DFT results

We ran HSE06 on GaAlSb2 [R3m, #160] and found that its calculated bandgap is 1.00 eV.